Simulation summary

Within rev-vdW-DF2, the reaction SiH3OCH3* → CH3O* + SiH3* on Si-terminated HfSi(210) (axes b < c < a) is found to have a d$_{TS}$(O-Si), breaking bond of 2.20 Å, a transition-state imaginary-mode wavenumber with immobile slab atoms, sign dropped of 168 cm-1, a transition-state net Bader charge of the adsorbate of -0.92 e and an E$_{ZPE}$(TS) − E$_{ZPE}$(IS) of -0.05 eV.